Relaxed structures from a DFT study of Fe on Ge's site at the 90° Shockley partial in Ge (Fd-3m)

They can include metastable forms and reference structures, such as a clean host or a free molecule. Learned potentials proposed many of the starting structures, and made any amorphous part.

The defect in the dipole's cell (FeGe575, charge -1, net moment 3 μB), relaxed in r2SCAN:
576
Lattice="19.6782 -19.7375 0.0104 21.9969 19.7375 -0.0297 0 0 16.0607" pbc="T T T"
Ge 22.687 -13.558 0.004
Ge 24.967 -12.69 0.005
Ge 11.001 -10.303 0.007
Ge 18.014 -10.28 0.003
Ge 24.949 -10.247 0.006
Ge 20.34 -9.454 0.005
Ge 20.385 -6.99 0.01
Ge 27.282 -6.988 0.006
Ge 15.736 -6.164 0.001
Ge 22.713 -6.16 0.009
Ge 29.588 -6.199 0.028
Ge 8.612 -6.14 0.002
Ge 15.845 -3.693 0.005
Ge 22.833 -3.7 0.014
Ge 3.823 -2.872 0.007
Ge 18.222 -2.884 0.008
Ge 25.168 -2.866 0.01
Ge 18.538 -0.432 0.016
Ge 25.458 -0.414 0.001
Ge 1.106 0.415 0.003
Ge 20.875 0.413 0.004
Ge 21.155 2.867 0.011
Ge 28.147 2.852 0.018
Ge 14.356 3.015 0.019
Ge 23.499 3.703 0.015
Ge 16.661 3.755 0.009
Ge 30.614 6.121 0.031
Ge 16.721 6.19 0.008
Ge 23.608 6.165 0.006
Ge 32.974 6.925 -0.021
Ge 19.026 6.997 0.002
Ge 25.946 6.983 0.011
Ge 19.048 9.444 -0.002
Ge 12.157 9.458 -0.014
Ge 25.979 9.451 -0.002
Ge 14.461 10.24 0.02
Ge 21.349 10.278 -0.01
Ge 28.312 10.269 0.004
Ge 14.436 12.669 0.043
Ge 21.313 12.736 -0.021
Ge 28.288 12.746 -0.013
Ge 16.725 13.478 -0.02
Ge 23.616 13.566 -0.022
Ge 29.648 -3.758 0.058
Ge 31.954 -3.013 0.116
Ge 3.477 -0.41 0.065
Ge 7.944 0.452 0.066
Ge 30.546 3.632 0.062
Ge 13.929 0.637 0.279
Ge 32.356 -0.638 0.632
Ge 11.606 0.647 1.306
Ge 34.707 -0.624 1.66
Ge 11.038 2.999 1.841
Ge 12.202 -6.083 1.939
Ge 12.24 -3.578 1.873
Ge 39.294 0.405 1.908
Ge 8.711 7.07 1.938
Ge 17.009 -16.863 1.987
Ge 19.309 -16.022 2.002
Ge 19.217 -13.564 2.005
Ge 26.118 -13.523 1.997
Ge 14.487 -12.806 2.005
Ge 21.523 -12.735 2.008
Ge 14.496 -10.306 2.002
Ge 21.5 -10.276 2.01
Ge 28.377 -10.245 1.986
Ge 16.837 -9.469 2.014
Ge 30.693 -9.497 2.007
Ge 9.835 -9.435 2.018
Ge 23.804 -9.438 2.015
Ge 30.691 -7.079 2.018
Ge 16.881 -6.988 2.02
Ge 23.842 -6.986 2.019
Ge 9.845 -6.924 2.005
Ge 19.229 -6.173 2.02
Ge 26.152 -6.165 2.014
Ge 5.031 -3.681 2.021
Ge 19.345 -3.706 2.028
Ge 26.25 -3.711 2.025
Ge 35.211 -3.007 1.973
Ge 21.697 -2.876 2.022
Ge 7.354 -2.822 2.035
Ge 14.689 -2.82 1.99
Ge 21.956 -0.419 2.027
Ge 28.757 -0.435 2.04
Ge 17.506 0.413 2.049
Ge 24.31 0.42 2.007
Ge 4.253 2.89 2.004
Ge 17.722 2.869 2.02
Ge 24.636 2.872 2.028
Ge 34.135 3.512 1.976
Ge 20.043 3.697 2.022
Ge 27.016 3.678 2.041
Ge 6.499 3.772 1.975
Ge 13.269 3.894 2
Ge 34.14 6.04 1.978
Ge 20.147 6.154 2.011
Ge 27.11 6.153 2.022
Ge 13.296 6.299 2.012
Ge 15.609 7.021 2.016
Ge 22.464 6.993 2.012
Ge 15.614 9.446 2.021
Ge 29.497 9.447 2.018
Ge 22.499 9.455 2.002
Ge 17.907 10.264 2.007
Ge 24.818 10.286 2.002
Ge 17.87 12.705 1.998
Ge 24.794 12.752 1.991
Ge 20.149 13.555 1.985
Ge 27.113 13.589 1.993
Ge 20.048 16.008 1.967
Ge 22.323 16.85 1.971
Ge 21.966 19.309 1.954
Ge 32.98 -6.291 2.088
Ge 32.962 -3.869 2.137
Ge 28.559 -2.905 2.058
Ge 15.186 -0.388 2.09
Ge 4.655 0.439 2.072
Ge 31.669 2.75 2.1
Ge 29.47 6.95 2.052
Ge 7.073 -0.352 2.188
Ge 31.059 0.335 2.431
Ge 11.745 -0.357 3.612
Ge 35.743 0.345 3.756
Ge 11.136 -2.765 3.908
Ge 38.156 -0.441 3.89
Ge 9.88 3.856 3.861
Ge 9.868 6.279 3.923
Ge 20.491 -16.85 4.01
Ge 22.773 -16.01 4.019
Ge 15.715 -13.589 4.006
Ge 22.68 -13.559 4.017
Ge 18.036 -12.754 4.013
Ge 24.969 -12.726 4.015
Ge 11.004 -10.304 4.02
Ge 18.02 -10.286 4.017
Ge 24.938 -10.282 4.018
Ge 20.343 -9.461 4.019
Ge 27.231 -9.463 4.003
Ge 13.333 -9.431 4.002
Ge 20.385 -6.999 4.024
Ge 27.24 -7.035 4.02
Ge 13.356 -6.925 3.982
Ge 29.55 -6.302 4.021
Ge 22.705 -6.165 4.027
Ge 15.721 -6.134 4.027
Ge 8.684 -6.05 4.024
Ge 29.575 -3.896 4.042
Ge 36.33 -3.766 4.008
Ge 15.802 -3.652 4.038
Ge 22.817 -3.708 4.03
Ge 8.671 -3.528 4.017
Ge 3.796 -2.88 4.015
Ge 18.201 -2.869 4.04
Ge 25.139 -2.882 4.032
Ge 3.45 -0.418 4.012
Ge 25.35 -0.423 4.038
Ge 1.113 0.423 3.97
Ge 27.66 0.385 4.031
Ge 35.466 2.816 3.951
Ge 14.292 2.904 3.986
Ge 21.161 2.867 4.034
Ge 7.612 3.019 4.01
Ge 16.608 3.695 4.022
Ge 23.503 3.704 4.035
Ge 37.788 3.678 3.965
Ge 16.701 6.145 4.018
Ge 23.615 6.171 4.021
Ge 32.989 6.921 4.001
Ge 19.01 6.969 4.016
Ge 25.955 6.997 4.023
Ge 12.157 7.069 4.018
Ge 19.041 9.419 4.007
Ge 12.154 9.487 4.025
Ge 25.996 9.474 4.01
Ge 14.471 10.233 4.034
Ge 21.339 10.268 4.007
Ge 28.334 10.315 4.014
Ge 21.307 12.727 3.992
Ge 28.334 12.807 4
Ge 16.72 13.523 4.003
Ge 23.606 13.559 3.993
Ge 23.501 16.016 3.979
Ge 18.897 16.847 3.971
Ge 18.508 -0.416 4.106
Ge 14.042 0.442 4.071
Ge 20.877 0.412 4.072
Ge 28.152 2.821 4.065
Ge 30.598 3.577 4.145
Ge 30.633 6.084 4.077
Ge 14.455 12.654 4.059
Ge 31.808 -3.01 4.16
Ge 8.041 0.631 4.293
Ge 31.227 -0.662 4.712
Ge 10.352 0.64 5.338
Ge 28.941 -0.637 5.823
Ge 34.902 -0.452 5.889
Ge 39.338 0.409 5.899
Ge 10.914 2.982 5.87
Ge 17.001 -16.865 6.009
Ge 19.305 -16.029 6.02
Ge 19.215 -13.568 6.025
Ge 26.115 -13.508 6.038
Ge 14.545 -12.744 6.016
Ge 21.52 -12.742 6.028
Ge 14.526 -10.265 6.007
Ge 21.493 -10.284 6.031
Ge 28.384 -10.255 6.006
Ge 23.797 -9.455 6.027
Ge 30.686 -9.459 6.04
Ge 9.836 -9.44 6.029
Ge 16.861 -9.448 6.023
Ge 16.9 -6.978 6.024
Ge 23.827 -7.006 6.035
Ge 9.846 -6.934 6.028
Ge 19.245 -6.167 6.032
Ge 26.133 -6.199 6.031
Ge 12.197 -6.09 6.007
Ge 26.202 -3.762 6.044
Ge 5.01 -3.698 6.016
Ge 19.362 -3.706 6.037
Ge 12.228 -3.587 5.984
Ge 28.505 -3.02 6.036
Ge 21.713 -2.873 6.045
Ge 35.176 -2.924 5.997
Ge 7.315 -2.817 6.011
Ge 4.478 0.434 6.05
Ge 4.253 2.902 6.018
Ge 17.705 2.864 6.039
Ge 24.64 2.877 6.046
Ge 13.226 3.739 6.002
Ge 20.035 3.689 6.037
Ge 34.302 3.658 6.005
Ge 6.506 3.795 6.038
Ge 20.142 6.149 6.027
Ge 34.223 6.137 6.002
Ge 13.262 6.185 6.011
Ge 27.108 6.161 6.035
Ge 8.726 7.049 5.958
Ge 15.576 6.967 6.022
Ge 22.462 6.985 6.027
Ge 15.602 9.401 6.028
Ge 22.496 9.448 6.015
Ge 29.494 9.462 6.023
Ge 17.898 10.237 6.008
Ge 24.815 10.277 6.016
Ge 17.876 12.68 5.991
Ge 24.785 12.743 6.002
Ge 20.151 13.553 5.995
Ge 27.102 13.575 6.003
Ge 20.062 16.012 5.98
Ge 22.339 16.855 5.986
Ge 22.025 19.32 5.953
Ge 30.685 -7.038 6.051
Ge 32.989 -6.277 6.069
Ge 32.963 -3.855 6.114
Ge 14.645 -2.818 6.072
Ge 6.788 -0.38 6.118
Ge 22.011 -0.422 6.07
Ge 17.337 0.42 6.117
Ge 24.35 0.421 6.078
Ge 31.979 2.797 6.126
Ge 27.01 3.69 6.054
Ge 29.461 6.973 6.05
Ge 14.905 -0.351 6.213
Ge 32.63 0.38 6.375
Ge 10.221 -0.389 7.618
Ge 10.853 -2.8 7.913
Ge 38.339 -0.44 7.942
Ge 36.042 0.378 7.869
Ge 9.881 3.843 7.912
Ge 20.485 -16.853 8.034
Ge 22.769 -16.016 8.037
Ge 15.727 -13.567 8.031
Ge 22.686 -13.557 8.037
Ge 18.046 -12.737 8.036
Ge 24.967 -12.689 8.038
Ge 11.009 -10.293 8.038
Ge 18.024 -10.268 8.037
Ge 24.95 -10.246 8.038
Ge 13.347 -9.453 8.018
Ge 20.348 -9.447 8.04
Ge 27.252 -9.426 8.015
Ge 13.385 -6.964 7.998
Ge 20.391 -6.983 8.046
Ge 27.283 -6.985 8.037
Ge 15.742 -6.159 8.035
Ge 22.719 -6.156 8.048
Ge 8.612 -6.139 8.032
Ge 36.343 -3.812 7.968
Ge 8.527 -3.663 8.021
Ge 15.85 -3.689 8.04
Ge 3.823 -2.869 8.039
Ge 18.229 -2.881 8.047
Ge 25.593 -0.424 8.018
Ge 28.04 0.342 7.969
Ge 1.106 0.417 8.042
Ge 28.225 2.818 8.013
Ge 35.511 2.816 8.016
Ge 7.662 2.921 8.021
Ge 21.159 2.866 8.048
Ge 37.811 3.702 8.006
Ge 16.657 3.756 8.04
Ge 30.648 6.096 8.034
Ge 16.719 6.19 8.038
Ge 23.609 6.163 8.038
Ge 9.859 6.265 7.968
Ge 32.996 6.939 8.009
Ge 12.158 7.04 8.013
Ge 19.024 6.998 8.03
Ge 25.947 6.981 8.04
Ge 19.048 9.444 8.021
Ge 12.157 9.463 8.023
Ge 25.979 9.451 8.027
Ge 14.471 10.219 8.03
Ge 21.348 10.281 8.019
Ge 28.31 10.275 8.03
Ge 14.458 12.64 8.043
Ge 21.314 12.738 8.007
Ge 28.286 12.751 8.015
Ge 16.732 13.49 7.987
Ge 23.616 13.571 8.009
Ge 23.519 16.031 8.001
Ge 18.904 16.83 7.981
Ge 29.591 -6.185 8.059
Ge 22.84 -3.693 8.057
Ge 29.643 -3.74 8.076
Ge 25.177 -2.865 8.059
Ge 3.477 -0.408 8.1
Ge 18.552 -0.43 8.064
Ge 20.897 0.411 8.064
Ge 7.937 0.452 8.094
Ge 14.353 3.014 8.051
Ge 30.63 3.596 8.072
Ge 23.503 3.7 8.052
Ge 31.961 -3.004 8.165
Ge 13.924 0.636 8.31
Ge 32.48 -0.637 8.623
Ge 11.6 0.647 9.335
Ge 34.783 -0.679 9.661
Ge 12.239 -3.576 9.904
Ge 11.036 2.999 9.871
Ge 17.017 -16.861 10.04
Ge 19.316 -16.018 10.045
Ge 19.223 -13.559 10.043
Ge 26.119 -13.521 10.03
Ge 14.497 -12.794 10.038
Ge 21.528 -12.729 10.044
Ge 14.504 -10.297 10.035
Ge 21.509 -10.269 10.044
Ge 28.378 -10.241 10.02
Ge 16.844 -9.461 10.048
Ge 30.687 -9.482 10.042
Ge 9.837 -9.433 10.047
Ge 23.814 -9.427 10.049
Ge 9.845 -6.923 10.036
Ge 12.201 -6.082 9.97
Ge 35.235 -3.063 9.986
Ge 14.687 -2.818 10.022
Ge 24.442 0.405 10.046
Ge 39.337 0.41 9.989
Ge 4.253 2.891 10.038
Ge 24.672 2.865 10.045
Ge 34.15 3.535 10.01
Ge 27.056 3.652 10.039
Ge 6.499 3.773 10.008
Ge 13.266 3.895 10.03
Ge 27.126 6.135 10.034
Ge 34.157 6.054 10.01
Ge 20.144 6.158 10.041
Ge 13.294 6.3 10.043
Ge 29.482 6.945 10.05
Ge 15.607 7.023 10.045
Ge 22.463 6.995 10.041
Ge 8.71 7.073 9.971
Ge 15.612 9.448 10.049
Ge 29.501 9.443 10.032
Ge 22.497 9.457 10.031
Ge 17.907 10.262 10.027
Ge 24.818 10.286 10.03
Ge 17.871 12.701 10.012
Ge 24.792 12.752 10.021
Ge 20.151 13.55 10.015
Ge 27.112 13.588 10.024
Ge 20.053 16.001 9.995
Ge 22.327 16.849 10.006
Ge 21.994 19.309 10.016
Ge 30.693 -7.06 10.056
Ge 16.889 -6.981 10.055
Ge 23.861 -6.973 10.054
Ge 33.005 -6.35 10.077
Ge 19.238 -6.166 10.056
Ge 26.175 -6.145 10.051
Ge 32.997 -3.956 10.139
Ge 5.029 -3.682 10.053
Ge 19.358 -3.699 10.066
Ge 26.297 -3.689 10.065
Ge 21.716 -2.869 10.066
Ge 28.616 -2.871 10.103
Ge 7.353 -2.823 10.067
Ge 15.182 -0.387 10.12
Ge 22.039 -0.417 10.066
Ge 29.015 -0.426 10.104
Ge 4.654 0.439 10.108
Ge 17.499 0.418 10.081
Ge 31.723 2.728 10.117
Ge 17.72 2.875 10.053
Ge 20.041 3.701 10.052
Ge 7.072 -0.352 10.22
Ge 31.361 0.291 10.562
Ge 11.741 -0.357 11.64
Ge 35.674 0.295 11.799
Ge 11.133 -2.765 11.938
Ge 38.126 -0.464 11.929
Ge 9.88 3.855 11.892
Ge 20.5 -16.847 12.049
Ge 15.701 -13.605 12.042
Ge 18.027 -12.761 12.048
Ge 24.98 -12.709 12.048
Ge 18.019 -10.29 12.049
Ge 13.332 -9.431 12.033
Ge 27.255 -9.423 12.036
Ge 13.356 -6.925 12.013
Ge 36.348 -3.82 12.022
Ge 8.67 -3.53 12.047
Ge 1.128 0.426 12.024
Ge 35.425 2.773 11.994
Ge 14.29 2.905 12.015
Ge 7.613 3.018 12.041
Ge 23.517 3.701 12.047
Ge 37.757 3.657 12.007
Ge 23.62 6.169 12.043
Ge 9.867 6.278 11.953
Ge 32.985 6.926 12.024
Ge 19.007 6.976 12.046
Ge 25.964 6.988 12.037
Ge 12.156 7.069 12.047
Ge 19.036 9.426 12.037
Ge 25.999 9.467 12.032
Ge 21.338 10.267 12.038
Ge 28.337 10.304 12.036
Ge 21.303 12.725 12.026
Ge 28.335 12.799 12.027
Ge 16.725 13.486 12.027
Ge 23.604 13.555 12.026
Ge 23.498 16.012 12.014
Ge 18.899 16.83 12
Ge 22.781 -16.002 12.055
Ge 22.69 -13.548 12.051
Ge 11.005 -10.302 12.05
Ge 24.96 -10.258 12.05
Ge 20.345 -9.459 12.052
Ge 20.397 -6.994 12.056
Ge 27.295 -6.982 12.053
Ge 22.723 -6.153 12.06
Ge 29.602 -6.193 12.062
Ge 8.682 -6.052 12.054
Ge 15.72 -6.133 12.058
Ge 29.731 -3.757 12.08
Ge 15.801 -3.651 12.068
Ge 22.855 -3.694 12.068
Ge 3.794 -2.883 12.05
Ge 18.199 -2.866 12.069
Ge 25.191 -2.859 12.072
Ge 31.995 -2.88 12.089
Ge 3.459 -0.42 12.056
Ge 18.515 -0.413 12.126
Ge 25.523 -0.411 12.097
Ge 14.036 0.443 12.098
Ge 20.891 0.414 12.08
Ge 27.906 0.392 12.117
Ge 28.183 2.85 12.085
Ge 21.17 2.87 12.055
Ge 30.588 3.626 12.12
Ge 16.605 3.704 12.054
Ge 30.629 6.112 12.083
Ge 16.697 6.156 12.052
Ge 12.152 9.487 12.054
Ge 14.469 10.229 12.066
Ge 14.45 12.645 12.09
Ge 8.043 0.63 12.324
Fe 32.674 -0.584 12.466
Ge 10.354 0.64 13.37
Ge 34.677 -0.621 13.866
Ge 39.303 0.396 13.932
Ge 10.915 2.982 13.9
Ge 16.991 -16.875 14.038
Ge 14.499 -12.788 14.045
Ge 14.505 -10.295 14.037
Ge 28.386 -10.256 14.034
Ge 12.195 -6.091 14.036
Ge 5.012 -3.705 14.047
Ge 12.226 -3.588 14.014
Ge 35.214 -3.017 14.027
Ge 7.315 -2.82 14.043
Ge 4.26 2.902 14.05
Ge 34.175 3.56 14.029
Ge 13.228 3.739 14.031
Ge 34.163 6.069 14.028
Ge 13.263 6.184 14.039
Ge 8.727 7.049 13.987
Ge 22.497 9.446 14.044
Ge 17.896 10.235 14.046
Ge 24.818 10.27 14.042
Ge 17.869 12.676 14.033
Ge 24.786 12.737 14.031
Ge 20.145 13.548 14.031
Ge 27.104 13.567 14.033
Ge 20.051 16.005 14.018
Ge 22.329 16.85 14.02
Ge 22.005 19.315 13.989
Ge 19.298 -16.031 14.051
Ge 19.214 -13.568 14.056
Ge 26.117 -13.507 14.068
Ge 21.523 -12.734 14.059
Ge 21.505 -10.272 14.06
Ge 16.844 -9.467 14.052
Ge 30.682 -9.459 14.067
Ge 9.834 -9.442 14.059
Ge 23.814 -9.431 14.056
Ge 16.891 -6.991 14.052
Ge 23.863 -6.974 14.064
Ge 30.687 -7.039 14.077
Ge 9.844 -6.936 14.058
Ge 32.983 -6.284 14.108
Ge 19.238 -6.175 14.058
Ge 26.179 -6.142 14.061
Ge 32.966 -3.869 14.103
Ge 19.36 -3.711 14.061
Ge 26.308 -3.686 14.074
Ge 21.712 -2.874 14.065
Ge 28.646 -2.887 14.082
Ge 14.641 -2.817 14.1
Ge 29.126 -0.457 14.118
Ge 22.011 -0.421 14.074
Ge 4.49 0.435 14.086
Ge 17.331 0.423 14.134
Ge 24.349 0.426 14.064
Ge 17.707 2.867 14.064
Ge 24.638 2.881 14.067
Ge 20.039 3.692 14.059
Ge 27.004 3.7 14.069
Ge 6.511 3.796 14.069
Ge 20.143 6.154 14.054
Ge 27.103 6.168 14.06
Ge 15.573 6.978 14.061
Ge 22.466 6.983 14.051
Ge 29.457 6.974 14.075
Ge 15.594 9.415 14.072
Ge 29.491 9.46 14.053
Ge 6.796 -0.382 14.153
Ge 14.902 -0.35 14.237
Ge 31.769 2.773 14.153
Ge 31.645 0.291 14.422
Ge 10.226 -0.389 15.65
Ge 35.858 0.341 15.814
Ge 10.854 -2.801 15.944
Ge 38.218 -0.451 15.934
Ge 9.884 3.842 15.942
Ge 13.338 -9.462 16.047
Ge 27.25 -9.429 16.043
Ge 13.38 -6.971 16.026
Ge 36.334 -3.831 16.034
Ge 27.828 0.396 16.027
Ge 35.453 2.792 16.013
Ge 37.772 3.678 16.023
Ge 9.861 6.264 15.997
Ge 12.16 7.037 16.041
Ge 23.517 16.027 16.03
Ge 18.885 16.829 16.018
Ge 20.487 -16.855 16.058
Ge 22.77 -16.016 16.064
Ge 15.704 -13.588 16.055
Ge 18.029 -12.75 16.062
Ge 8.529 -3.664 16.052
Ge 7.665 2.921 16.052
